crystal  symmetry  functional  result
NaO₃  Imm2, no. 44  DFT-r2SCAN  mean Bader basin volume (Na) 8.5 Å³; mean Bader basin volume (O) 14.4 Å³
SrTiIrO6  P312  DFT-r2SCAN  mean Bader basin volume (Sr) 17.6 Å³; mean Bader basin volume (Ti) 6.9 Å³; mean Bader basin volume (Ir) 10.7 Å³; mean Bader basin volume (O) 14.8 Å³
Nb5Pd4As4  I4/m  DFT-r2SCAN  mean Bader basin volume (Nb) 15.1 Å³; mean Bader basin volume (Pd) 16.4 Å³; mean Bader basin volume (As) 17.3 Å³
Ti₂CO  I4₁/amd, no. 141  DFT-r2SCAN  mean Bader basin volume (Ti) 8.2 Å³; mean Bader basin volume (C) 12.6 Å³; mean Bader basin volume (O) 10.9 Å³
AgAu₃Zn₄  R3̄m, no. 166  DFT-r2SCAN  mean Bader basin volume (Ag) 16.8 Å³; mean Bader basin volume (Au) 20.4 Å³; mean Bader basin volume (Zn) 11.7 Å³
Pt₂Si₃  P6₃/mmc, no. 194  DFT-r2SCAN  mean Bader basin volume (Pt) 22.7 Å³; mean Bader basin volume (Si) 11.3 Å³
AgSn2Se4  I-4  r²SCAN+rVV10  mean Bader basin volume (Ag) 23.3 Å³; mean Bader basin volume (Sn) 23.6 Å³; mean Bader basin volume (Se) 31.3 Å³
CeNiSn₂  Cmcm, no. 63  DFT-r2SCAN  mean Bader basin volume (Ce) 23.1 Å³; mean Bader basin volume (Ni) 16.5 Å³; mean Bader basin volume (Sn) 26.4 Å³
La₃IrS₂  I4/mmm, no. 139  r²SCAN+rVV10  mean Bader basin volume (La) 22.0 Å³; mean Bader basin volume (Ir) 32.3 Å³; mean Bader basin volume (S) 28.6 Å³
MnPO₃F·2H₂O  P1̄, no. 2  r²SCAN+U+rVV10  mean Bader basin volume (Mn) 10.0 Å³; mean Bader basin volume (H) 1.8 Å³; mean Bader basin volume (P) 2.8 Å³; mean Bader basin volume (O) 15.4 Å³; mean Bader basin volume (F) 14.2 Å³
AgZn8Ga5  I-4  DFT-r2SCAN  mean Bader basin volume (Ag) 19.8 Å³; mean Bader basin volume (Zn) 15.5 Å³; mean Bader basin volume (Ga) 18.6 Å³
NiCuZn₂  Cmmm, no. 65  DFT-r2SCAN  mean Bader basin volume (Ni) 12.5 Å³; mean Bader basin volume (Cu) 12.1 Å³; mean Bader basin volume (Zn) 11.7 Å³
Nd₃NiGa₁₀  Pmmm, no. 47  DFT-r2SCAN  mean Bader basin volume (Nd) 21.2 Å³; mean Bader basin volume (Ni) 14.5 Å³; mean Bader basin volume (Ga) 19.6 Å³
Ba3RhSn3  C2/m  DFT-r2SCAN  mean Bader basin volume (Ba) 31.0 Å³; mean Bader basin volume (Rh) 28.0 Å³; mean Bader basin volume (Sn) 39.5 Å³
Zr8C3N3S2  P-3m1  DFT-r2SCAN  mean Bader basin volume (Zr) 12.2 Å³; mean Bader basin volume (C) 14.6 Å³; mean Bader basin volume (N) 13.0 Å³; mean Bader basin volume (S) 20.9 Å³
SrAs₃  C2/m, no. 12  r²SCAN+rVV10  mean Bader basin volume (Sr) 19.7 Å³; mean Bader basin volume (As) 27.1 Å³
C₁₆H₁₄N₂O₄Zn  P1̄, no. 2  r²SCAN+rVV10  mean Bader basin volume (N) 13.6 Å³; mean Bader basin volume (H) 6.2 Å³; mean Bader basin volume (Zn) 9.7 Å³; mean Bader basin volume (C) 9.9 Å³; mean Bader basin volume (O) 17.1 Å³
Ca₂HfS₄  Pbam, no. 55  DFT-r2SCAN  mean Bader basin volume (Ca) 13.6 Å³; mean Bader basin volume (Hf) 12.4 Å³; mean Bader basin volume (S) 29.7 Å³
Zr5Ir2  C2/c  DFT-r2SCAN  mean Bader basin volume (Zr) 17.7 Å³; mean Bader basin volume (Ir) 31.4 Å³
Ti₂TaBi  P4/mmm, no. 123  DFT-r2SCAN  mean Bader basin volume (Ti) 12.6 Å³; mean Bader basin volume (Ta) 22.9 Å³; mean Bader basin volume (Bi) 27.2 Å³
Li₂Ba₆Pb₃(P₄O₁₃)₂(P₂O₇)₂  P1̄, no. 2  DFT-r2SCAN  mean Bader basin volume (Li) 3.3 Å³; mean Bader basin volume (Ba) 24.1 Å³; mean Bader basin volume (Pb) 22.7 Å³; mean Bader basin volume (P) 2.9 Å³; mean Bader basin volume (O) 16.3 Å³
La2Pd3Cu2  Cmcm  DFT-r2SCAN  mean Bader basin volume (La) 21.5 Å³; mean Bader basin volume (Pd) 22.8 Å³; mean Bader basin volume (Cu) 15.1 Å³
MnSn₂SbSe₅  Cmc2₁, no. 36  r²SCAN+rVV10  mean Bader basin volume (Mn) 12.8 Å³; mean Bader basin volume (Sn) 24.8 Å³; mean Bader basin volume (Sb) 23.8 Å³; mean Bader basin volume (Se) 28.8 Å³
BaThS₃  Pnma, no. 62  r²SCAN+rVV10  mean Bader basin volume (Ba) 25.7 Å³; mean Bader basin volume (Th) 20.8 Å³; mean Bader basin volume (S) 29.7 Å³